Simulation summary

ωB97M(2)//PBE0-D3(BJ) predicts that gaseous [MnI2]2 (remark: a ground state's spin is unsure) has an energy of the undecet relative to the singlet of 8.6 kJ/mol.

PBE0-D3(BJ) predicts that gaseous [FeCl3]2 (remark: a ground state's spin is unsure) has an energy of the undecet relative to the singlet of 5.8 kJ/mol.